First-principles data

tetragonal CoPt₂Ni (I4/mmm, #139), (100) surface, 9.4 Å film by r²SCAN → magnetization M 0.97 μB/atom
hexagonal Ta₂MoN₃ (P6̄m2, #187), point defect C_{N} (next to 6 Ta), 1 in 12 by r2SCAN+rVV10+SOC → DOS within ~0.4 eV of EF 0.269 states/eV per atom
cubic La₂IrPd (Fm3̄m, #225) by GGA-PBEsol → theoretical bandgap energy 0.00 eV
Hf3Zr3C2P2 (Cm) by HSE06 → DOS within ~0.4 eV of EF 0.314 states/eV per atom
orthorhombic ScAu₃ (Pmmn, #59), (001) surface, 10.0 Å film by GGA-PBEsol → DOS within ~0.2 eV of EF 0.459 states/eV per atom
rhombohedral Sc₄Ni₂ZnGa (R3̄m, #166), (101̄0) surface, 5.3 Å film by HSE06 → DOS within ~0.2 eV of EF 0.643 states/eV per atom
orthorhombic TiVO₄ (Pmc2₁, #26), neutral point defect Vac_{V}, 24-atom cell by ωB97X → theoretical widest band gap in the vicinity of the Fermi level 8.361 eV, theoretical energy of the lowest unoccupied state relative to the highest occupied state 8.361 eV, M_tot per cell 1 μ_B, highest spin magnetic moment among all atomic sites 0.739 μ_B
rhombohedral Rh₃Ga₂Al₂ (R3̄m, #166), (0001) surface, 6.7 Å film by PET-OMat-S (machine-learned potential) → surface energy γ 1.02 J/m2
hexagonal Ta₃Te₄ (P6₃/m, #176), (0001) surface, 8.9 Å film by r²SCAN → DOS within ~0.2 eV of EF 0.532 states/eV per atom
hexagonal Hf₃Co₂Zn₃ (P6̄2m, #189), (101̄0) surface, 17.4 Å film by r²SCAN → average nearest-neighbor distance 2.576 Å, separation of the film's two opposite outermost atomic planes 16.04 Å, shortest interatomic distance 2.459 Å
cubic MnTiF₆ (Fm3̄m, #225), point defect O_{F}, 1 in 24 by PBEsol+DMFT → largest paramagnetic-state d-shell local moment at long times 4.900 μ_B, largest equal-time local magnetic moment of any d shell 4.910 μ_B
tetragonal FrLiPo (P4/nmm, #129) by PET-MAD-S 1.6 (machine-learned potential) → stiffness matrix element C44 4.78 GPa, VRH Poisson's ratio 0.277, speed of sound (longitudinal, polycrystalline) 1.804 km/s, aggregate shear-wave velocity VS 1.002 km/s, Debye temperature from elastic constants 97.78 K
cubic InGa₆AlN₈ (F4̄3m, #216), neutral point defect Nᵢ, 32-atom cell, from the pure elements by r²SCAN → formation energy E_f 4.11 eV
monoclinic MgY₂HfO₆ (P2₁/c, #14), point defect N_{O} (site 3 of 3), 1 in 24 by r2SCAN0 (remark: doubtful) → theoretical widest band gap in the vicinity of the Fermi level 3.924 eV
Ta2WCu, (110) film, about 9 Å thick, with Pt for the outermost Cu by MS-B86bl → DOS within ~0.2 eV of EF 0.771 states/eV per atom
hexagonal Na₃Ba₃AsSb₂ (P6̄2m, #189), (101̄0) surface, 21.6 Å film by BEEF-vdW → theoretical direct gap Eg,dir 0.446 eV